{"formula": "Si(100)-2×1 surface saturated with H–Si–Si–OH dimers, all oriented the same way within a row", "case": "surface Si atom (bonded to 3 Si, and to Si of the adsorbate; 1.5 Å below the adsorbate-free surface's top heavy atom) beside reacted SiCl2 (turned into Cl2HOSi (with OH from the slab, on Si)), adsorbed at a surface density of 0.85 × 10¹⁴ per cm²", "xc": "r2SCAN+rVV10", "remark": "the surface is metastable, as it has a lower form; other products may be lower", "smallest bonded Si–Si distance [angstrom]": 2.36, "longest Si-Si bond distance [angstrom]": 2.41, "distance from Si to the bonded Si atom of the adsorbate [angstrom]": 2.34}